{"formula": "the gas-phase protolysis Si(CH3)3(N(CH3)2) + CH3OH → Si(CH3)3(OCH3) + HN(CH3)2", "xc": "PBE0-D3(BJ)//ωB97X-D3(BJ)", "remark": "the same calculation in ωB97M-V missed its lab check on activation energies", "singlet TS enthalpy relative to isolated reactants (T = 298 K) [kJ/mol]": 67.4}